Task: estimate the r²SCAN result for a Pt-for-Ta substitution (PtTa) in potassium tantalum oxide (KTaO3) in Pm-3m, cubic (1 out of 7).
Answer: substitution energy 10.60 eV

Q: What does GGA-PBEsol give for Au substituting for Co in Fe7Co in Pmmm (1 in 4)?
A: The substitution energy is 1.21 eV.

Q: What does rMS-RPBEl give for a Pb-for-In substitution (PbIn) (site 6 of 6) in In3P2Sb in Cm, monoclinic (1 out of 18) (remark: doubtful: it includes the strain energy of another functional's geometry)?
A: The substitution energy is 1.03 eV.

Q: What does BEEF-vdW give for Cu substituting for Co in MgLaCoAl2 in P4/mmm (1 in 8) (remark: doubtful: it includes the strain energy of another functional's geometry)?
A: The substitution energy is 1.09 eV.